SrZn3In9 in C2/m by r2SCAN => E_form -0.09 eV per atom
Y3MnGa3 in C2/m by r2SCAN => ⟨q_Bader⟩(Y) 1.56 e, ⟨q_Bader⟩(Mn) -0.15 e, ⟨q_Bader⟩(Ga) -1.51 e
Y3Ir2Au in P4/mmm by r2SCAN => small-sphere absorption in water over the 400–700 nm range 24 μm²/μm³, small-sphere absorption in water over the 700–1350 nm range 5.2 μm²/μm³
Yb2HfH8 in Imm2 by HSE06 => computed bandgap energy 1.08 eV
BaCr2(P2O7)2 in P-1 by r2SCAN+U => elastic tensor component C45 1.2 GPa, elastic tensor component C46 -0.7 GPa, elastic tensor component C56 -2.9 GPa
NdRh2Si2 in I4/mmm by r2SCAN => reflectance at a wavelength of 450 nm 38 %, reflectance at a wavelength of 550 nm 51 %, reflectance at a wavelength of 633 nm 54 %, reflectance at a wavelength of 650 nm 55 %
C6H8Cl2N4S2 in P21/c by r2SCAN+rVV10 => effective mass of electrons 3.90 m_e
LiFeF3 in P21/m by r2SCAN+U => maximum local spin magnetic moment μ_spin within a sphere 3.45 μB, mean spin splitting ⟨ΔEs⟩ of the filled bands (topmost 1 eV) 0.000 eV, mean spin splitting ⟨ΔEs⟩ of the empty bands (lowest 1 eV) 0.004 eV, energy change from the most favourable altermagnetic order to the most favourable competing order 0.0 meV per magnetic atom
Pd5IrTe12 in C2/m by r2SCAN+rVV10 => E_form -0.32 eV per atom
Cs2Pt(IO3)6 in R-3 by r2SCAN shifted to the HSE06 gap => refractive index in the long-wavelength limit 2.02, high-frequency dielectric constant 4.10, n(589 nm) 2.09, birefringence in the long-wavelength limit 0.058, birefringence (λ = 589 nm) 0.056, V-number 22
AgPtF6 in C2/c by r2SCAN => effective mass of electrons 8.30 m_e
Na2MnRh2S6 in C2/m by r2SCAN => electron effective mass along b 1.8 m_e, conduction-band effective mass at 6° from the a axis 4.5 m_e, me* (6° from c*) 5.6 m_e
CaNiZn11 in C2/m by r2SCAN => atomic volume 14.9 Å^3/atom
SrLaPt2 in Amm2 by r2SCAN => ε2 at 3 eV excluding the intraband (Drude) term 15, ε2 at 5 eV excluding the intraband (Drude) term 7.3
SrSeS2 in C2/c by r2SCAN+rVV10 => valence-band separation Ev1 − Ev2 0.00 eV
C26H28N6O4S2 in P-1 by r2SCAN+rVV10 => electron m* at 2° relative to [10−1] 6.8 m_e, electron m* at 20° relative to [101] 10 m_e
La2CuAu3Ga4 in P-4m2 by r2SCAN => reflectance at a wavelength of 450 nm 48 %, reflectance at a wavelength of 550 nm 56 %, reflectance at a wavelength of 633 nm 58 %, reflectance at a wavelength of 650 nm 58 %
Ti2Ru3As2 in R3m by r2SCAN shifted to the HSE06 gap => refractive index perpendicular to the c axis at 589 nm 6.70, c-axis refractive index at 589 nm 6.26
Cs2U3Po2O14 in P-1 by r2SCAN => computed smallest same-k valence-to-conduction gap with SOC 1.91 eV
MgZn2-type TbTc2 by r2SCAN => Tb 5d electron count per atom (filled states) 2.2, normalized first moment of the occupied Tb 5d projected density of states about EF -2.12 eV, Tc 4d electron count per atom (filled states) 6.1, normalized first moment of the occupied Tc 4d projected density of states about EF -2.37 eV
C9H13N3O3 in P-1 by r2SCAN+rVV10 => DOS effective mass md* of the conduction band 8.8 m_e, effective DOS Nc (T = 300 K) 6.6e+20 cm^-3, gap to the next-higher conduction band 0.04 eV, hole effective mass mp* 19 m_e, valence band DOS mass 12 m_e, effective DOS Nv (T = 300 K) 9.9e+20 cm^-3
InTe3 in Cmcm by r2SCAN+rVV10 => In 5s electron count per atom (filled states) 1.3, normalized first moment of the occupied In 5s projected density of states about EF -5.41 eV, In 5p electron count per atom (filled states) 1.7, Te 5s electron count per atom (filled states) 1.8, normalized first moment of the occupied Te 5s projected density of states about EF -11.43 eV, Te 5p electron count per atom (filled states) 4.1
Pa2CH2 in P-3m1 by r2SCAN => avg. Im ε_inter for λ from 800 to 2500 nm 27
BaGaN in C2/m by r2SCAN => electric field gradient Vzz at Ba -9.91 ×10²¹ V/m², electric field gradient asymmetry η at the barium nucleus 0.32, modulus of the barium nuclear quadrupole coupling e²Qq/h 56.6 MHz, highest nuclear quadrupole resonance frequency of barium 28.8 MHz, electric field gradient Vzz at Ga 4.44 ×10²¹ V/m², electric field gradient asymmetry η at the gallium nucleus 0.13